reaction Rh(CH2CHCH2)(CO)2* + O* → Rh(CH2CHCH)(CO)2* + OH* on the Rh(100) surface by rev-vdW-DF2 (remark: this method missed its lab check) → activation barrier from the separately adsorbed reactants 0.84 eV
single Fe atom adsorbed at the B step edge (triangular microfacet) of Cu(111) by RPBE (remark: the same calculation in r2SCAN+rVV10 missed its lab check on metal adatoms) → adsorption energy at the step's foot, from the free atom (negative if bound) -3.039 eV